DFT results

RPBE gives Cu4InP10(10-11) (space group R3m) (remark: on the CuP3 side of (10−11), nearest to P) a dissociative adsorption barrier of gas-phase H2 (RPBE) of 0.614 eV and a DFT-RPBE transition state energy for dissociative chemisorption of H2 of 0.61 eV. RPBE predicts that HfFe6Ge6(0001) (space group P6/mmm) (remark: on (0001), nearest to Fe) has a dissociative adsorption barrier of gas-phase H2 (RPBE) of 0.35 eV and a DFT-RPBE transition state energy for dissociative chemisorption of H2 of 0.35 eV. RPBE gives Ca4ZnIn3(110) (space group P4/mmm) (remark: on (110), nearest to Ca) a dissociative adsorption barrier of gas-phase H2 (RPBE) of 0.33 eV and a DFT-RPBE transition state energy for dissociative chemisorption of H2 of 0.33 eV. RPBE gives LaNi2Ga5(103) (space group Immm) (remark: on (103), next to Ni) a dissociative adsorption barrier of gas-phase H2 (RPBE) of 0.18 eV, a dissociation barrier of adsorbed H2 (RPBE) of 0.31 eV and a DFT-RPBE transition state energy for dissociative chemisorption of H2 of 0.18 eV. RPBE predicts that the (001) surface of TiNi6Zn5 (space group P2/m) (remark: on (001), nearest to Ni) has a dissociative adsorption barrier of gas-phase H2 (RPBE) of 0.19 eV. RPBE gives Co4ZnGa11(111) (space group P2/m) (remark: on the CoGa2 side of (111), nearest to Co) a dissociative adsorption barrier of gas-phase H2 (RPBE) of 0.103 eV. RPBE gives chalcopyrite Ga0.5Al0.5As(110) (remark: on (110), next to Al and As) a dissociative adsorption barrier of gas-phase H2 (RPBE) of 0.998 eV, a DFT-RPBE transition state energy for dissociative chemisorption of H2 of 1.00 eV and a DFT-RPBE energy of side-by-side H2 dissociation products of 0.01 eV. RPBE gives the (100) surface of PtGeTe (space group P213) (remark: on (100), next to Pt) a dissociative adsorption barrier of gas-phase H2 (RPBE) of 0.68 eV, a DFT-RPBE transition state energy for dissociative chemisorption of H2 of 0.68 eV and a DFT-RPBE energy of side-by-side H2 dissociation products of 0.41 eV. RPBE predicts that Hf3Te2(001) (space group I4/mmm) (remark: on (001), next to Hf and Te) has a dissociative adsorption barrier of gas-phase H2 (RPBE) of 2.67 eV, a DFT-RPBE transition state energy for dissociative chemisorption of H2 of 2.67 eV and a DFT-RPBE energy of side-by-side H2 dissociation products of 2.42 eV. RPBE predicts that Hf2NiGa3(20-1) (space group Cm) (remark: on the first side of (20−1), next to Ga and Hf) has a dissociative adsorption barrier of gas-phase H2 (RPBE) of 0.14 eV, a dissociation barrier of adsorbed H2 (RPBE) of 0.36 eV, a DFT-RPBE transition state energy for dissociative chemisorption of H2 of 0.14 eV and a DFT-RPBE energy of side-by-side H2 dissociation products of -0.27 eV. RPBE predicts that YRh6As4(20-21) (space group P-6m2) (remark: on the RhAs side of (20−21), nearest to Rh) has a dissociative adsorption barrier of gas-phase H2 (RPBE) of 0.09 eV. RPBE predicts that ordered Ga0.5Al0.5Sb(11-20) (space group R3m) (remark: on (11−20), next to Al and Sb) has a dissociative adsorption barrier of gas-phase H2 (RPBE) of 1.08 eV, a DFT-RPBE transition state energy for dissociative chemisorption of H2 of 1.08 eV and a DFT-RPBE energy of side-by-side H2 dissociation products of 0.45 eV. RPBE predicts that Ti2Mn4Al3(001) (space group I4/mmm) (remark: on (001), next to Al) has a dissociative adsorption barrier of gas-phase H2 (RPBE) of 1.02 eV and a DFT-RPBE transition state energy for dissociative chemisorption of H2 of 1.02 eV. RPBE gives Cu2HgSnTe3S(010) (space group Cm) (remark: on the CuTe2 side of (010), next to Cu and Te) a dissociative adsorption barrier of gas-phase H2 (RPBE) of 1.03 eV, a DFT-RPBE transition state energy for dissociative chemisorption of H2 of 1.03 eV and a DFT-RPBE energy of side-by-side H2 dissociation products of 0.69 eV. RPBE gives the (100) surface of Cu3O2(BO3) (space group P21/c) (remark: on (100), next to Cu) a dissociative adsorption barrier of gas-phase H2 (RPBE) of 0.50 eV and a DFT-RPBE transition state energy for dissociative chemisorption of H2 of 0.50 eV. RPBE gives ferroelectric LiTaO3(11-20) (remark: on (11−20), next to O and Ta) a dissociative adsorption barrier of gas-phase H2 (RPBE) of 0.39 eV and a DFT-RPBE transition state energy for dissociative chemisorption of H2 of 0.39 eV.